Calculated properties

* niobium carbide (NbC) (Fm-3m, cubic), O at a vacancy trap on the C sublattice, O neighboring 6 Nb, incl. C vacancy formation, μ_O from H2O with H2 as product, μ_C from pure C: r2SCAN meta-GGA (remark: not checked against measurements; the defect's cell may have distorted, which slightly raises its energy) heat of solution without zero-point correction -0.54 eV, ZPE-corrected solution energy -0.79 eV
* wurtzite AlN (P63mc), C on N's site next to S on N's site, charge +1, Cs symmetry, atom: the defect's C, with 4 Al as neighbours: r2SCAN meta-GGA on-site force constant along the stiffest axis (all other atoms fixed) 23.7 eV/Å², second-largest eigenvalue of the single-atom Hessian (all other atoms frozen) 22.7 eV/Å², self-force constant along the softest principal axis with the rest of the lattice frozen 13.9 eV/Å²
* C monomer on Nb(100): DFT (PBEsol) (remark: the same calculation in r2SCAN+rVV10 missed its lab check on barriers) adatom migration barrier for hopping in the most favorable direction 1.941 eV
* reaction NiCp(NO)* → Ni(Cp)* + NO* on Si-terminated NiSi2(111) precovered with 15.6 Si per nm², cell cross-section 1.15 nm^2: RPBE//rev-vdW-DF2 (remark: this method puts whole depositions too far uphill; the surface itself rearranges) reaction energy relative to isolated adsorbed species, without coadsorbate interactions 0.07 eV
* initially bare Mo(110), then modified (added Cl: 7.2 per nm²), recoil ejection of MoCl2 from the surface, kick along the outward normal to the group MoCl2 as a whole with ligands that it shared with its neighbours, which has 10 Mo-Mo and 4 Cl-Mo bonds to the surface and whose Mo lies 1.90 Å below the highest atom, 0.84 nm² cell at 0 K, one trajectory after a recoil of 9.827 eV: r2SCAN molecular dynamics rise in potential energy 190.78 fs into the simulation 8.80 eV, rise in potential energy 257.76 fs into the simulation 9.28 eV
* CO adsorbed on α-cristobalite SiO2(101) with 4.9 Cl per nm², coverage 0.61 per nm², intact: r2SCAN+rVV10 (remark: not checked against measurements) adsorption energy, defined as E(adsorbate/surface) − E(surface) − E(free adsorbate) -0.16 eV
* Si0.5Ge0.5(100) with each Si–Ge dimer capped by OH at Si and H at Ge, alternating sides along the row, etch step (*Ge)(*GeH)(*Si)Si(OH) + H2O(g) + H2O(g) → (*Ge)(*Si)Si(OH)2 + *GeH2 + H2O(g) (H2O breaking the Si-Ge dimer bond, with a second H2O as the proton's relay), Si site with initial bond lengths Si–O 1.66 Å, Si–Si 2.36 Å, Si–Ge 2.40 and 2.46 Å, cleavage of the 2.46 Å bond, 1.22 nm² surface cell: transition-state theory on rev-vdW-DF2//r2SCAN+rVV10 (remark: r2SCAN+rVV10 missed its lab check on barriers; a higher saddle may lie on the way; one random arrangement of the alloy) log10 of the forward rate constant (s⁻¹) at 25 °C, starting from the adsorbed reactant -5.1, log10 of the forward rate constant (s⁻¹) at 250 °C, starting from the adsorbed reactant 1.7
* substitutional Ag on Si sites at the (112)[1-10] symmetric tilt grain boundary of C11b-MoSi2, areal solute density 1/0.82 nm⁻²: r2SCAN meta-GGA (remark: not checked against measurements) change in ideal work of separation per segregant atom, Rice-Wang thermodynamic model, segregant at its most favourable site on either fracture surface (negative if embrittling) -1.31 eV, work of separation with solute minus that without, per area (solute at the most stable site of either fracture surface) -0.26 J/m^2, FS segregation energy of the solute from a substitutional site in bulk MoSi2, minimum-energy site on either fracture surface (negative = bound) -2.22 eV
* ruthenium aluminide (RuAl) (Pm-3m, cubic), (110) cleavage with Si replacing Ru atoms at the fracture plane, Si sheet, 1.99 per nm² or 1 per 4 primitive cells of the plane, charge-balanced cell, separation between atomic planes 2.11 Å apart, outermost atoms Ru and Al on either side: PBEsol on rescaled r2SCAN geometries (remark: not checked against measurements; may be of another magnetic state) relaxed ΔW_sep per Si atom (bulk-to-surface E_seg, negative if embrittling) -1.48 eV, change in relaxed work of separation ΔW_sep/W_sep,0 relative to the pure crystal -9.3 %, ideal work of separation to form two relaxed surfaces 4.59 J/m^2
* Ni solute at the Σ13 (31-40)/[0001] symmetrical tilt grain boundary of hcp Ru, substitutional at the most open Ru site, one solute per 0.83 nm²: r2SCAN meta-GGA (remark: this method missed its lab check) solute binding energy relative to a substitutional site in bulk Ru, negative if bound -0.06 eV
* a-In2O3, one H2 molecule, at one cell's bottleneck, in a ring of 3 In and 3 O atoms, centred 1.84 Å from the nearest atom of the undisturbed glass, closest contact H to O 1.87 Å, at the transition state: r2SCAN+rVV10 (remark: a learned potential made the glass; for the intact gas, which may also react with the glass; a lower path may be missing) molecular Bader charge 0.02 e, guest molecule bond length 0.755 angstrom, displacement of the most displaced atom of the amorphous host 0.27 angstrom, strain energy stored in the glass 0.55 eV
* amorphous InGaZnO_x (In/Ga/Zn molar ratio 2/1/3), O atom (bonded to 1 In and 3 Zn; 2.73 Å from the defect) at an O vacancy holding two H (charge +2; as one H on metal and a hydroxyl; the missing O was bonded to 3 In and 1 Zn; nearest metals In at 2.1 Å, In at 2.1 Å, Zn at 2.5 Å, In at 2.6 Å and Zn at 3.2 Å): r2SCAN meta-GGA (remark: such values missed their lab check; a learned potential made the glass) C_Q (e²qQ/h) of ¹⁷O -0.80 MHz, quadrupolar asymmetry parameter η_Q 0.72
* diamond (carbon), substitutional In atom, total magnetic moment 2 μB for q = +1 and 1 μB for q = 0: DD-r2SCAN + one-dimensional multiphonon theory with HSE06 coupling (remark: the carrier changes its orbital on the way; from an extrapolated curve; other routes probably dominate; such values missed their lab check badly, and real capture can be far faster) direct non-radiative multiphonon capture cross-section for holes at 300 K, defect initially in charge state 0 2.5e-18 cm²
* Ga vacancy near the pseudomorphic In0.5Ga0.5As/InP(001) interface, 2.3 Å into the In0.5Ga0.5As from interface 1, site bonded to 4 As: HSE06 hybrid DFT (remark: one site in one model) integrated spin density in charge state -2 1 μB, R_min(As-As) across the vacancy (charge -2) 3.37 angstrom, Hirshfeld spin moment of the As atom carrying the most spin, charge state -2 0.25 μB
* a-GaZnO (Ga:Zn = 1:1), O atom (bonded to 4 Zn; 3.63 Å from the defect) at interstitial H (charge -1; as a hydroxyl; nearest metals Zn at 2.5 Å, Zn at 2.6 Å, Zn at 3.0 Å, Ga at 3.0 Å and Zn at 3.2 Å): r2SCAN meta-GGA (remark: such values missed their lab check; a learned potential made the glass; metals trap two of the electrons) C_Q (e²qQ/h) of ¹⁷O 1.92 MHz, quadrupolar asymmetry parameter η_Q 0.62
* unsupported (101) thin film of I41/amd anatase TiO2 with a thickness of 6 metal-atom layers, 2×1 cell with bare faces: 1 Zn substituted for Ti, 1 V_O, 39 Å² cell, dopant layer = 2nd cation layer from the surface: PBEsol on r2SCAN+rVV10 geometries (remark: not checked against measurements) solution energy (taking up wurtzite ZnO and giving off rutile TiO2) 1.565 eV per Zn, vacuum-level step change ΔΔE_vac (doped minus undoped, dopant side minus opposite side) -0.28 eV